Calculated properties

Compound, Space group, Case, Theory, Remark, Result, expt.
Li1 O6 Sc1 Sn2, R3, -, DFT (PBEsol), doubtful, hole mass (harmonic mean over directions) 3.452 m_e, -
Mg4 S1 Se4 Zn1, P1, under uniaxial strain of -3% in the [001] direction, GLLB-SC, -, hole mass (harmonic mean over directions) 0.638 m_e, -
Hf3 O10 Sr4, I4/mmm, +1% (110) biaxial strain, DFT (PBEsol), -, "hole mass (harmonic mean over directions) 1.346 m_e; energy relative to the unstrained cell 2.290 meV/atom; mean in-plane stress, positive in tension 2.741 GPa", -
Ge1 Hf1 N8 Si4, Pm, -, GLLB-SC, -, hole mass (harmonic mean over directions) 1.518 m_e, -
Ag1 F3 Li2, P3̄m1, pressurized to 6 GPa, DFT-LDA, doubtful, hole mass (harmonic mean over directions) 1.770 m_e, -
C₁₈H₁₄O₂Se₂, P1̄, +1.5% (001) biaxial strain, r2SCAN+D3(BJ), -, "hole mass (harmonic mean over directions) 1.290 m_e; energy relative to the unstrained cell 0.234 meV/atom; mean in-plane stress, positive in tension 0.232 GPa", -
ScAl4N5, Immm, "-3.6% biaxial strain in the (001) plane, other dimensions held", LAK, -, "hole mass (harmonic mean over directions) 0.528 m_e; energy relative to the unstrained cell 52.84 meV/atom; mean in-plane stress, positive in tension -28.30 GPa", -
Br1 Cl2 I1, P1̄, -, rVV10, -, hole mass (harmonic mean over directions) 2.450 m_e; shear modulus (Hill average) 6.18 GPa; Young's modulus (Hill average) 16.24 GPa; Poisson's ratio (Hill average) 0.313, -
weberite Na₂NiCrF₇, -, -, DFT (PBEsol), doubtful, hole mass (harmonic mean over directions) 5.960 m_e, -
In2 Te3, I4₁md, -, DFT-LDA, -, hole mass (harmonic mean over directions) 0.290 m_e, "In2 Te3 (α, F-43m): hole mass 1.23 m_e"
ZnSc4As4S, R3m, -0.5% uniaxial strain along [11-20], r2SCAN meta-GGA, doubtful, hole mass (harmonic mean over directions) 2.040 m_e, -
BaSe2Te, P-421m, -, DFT (PBEsol), doubtful, hole mass (harmonic mean over directions) 0.382 m_e, -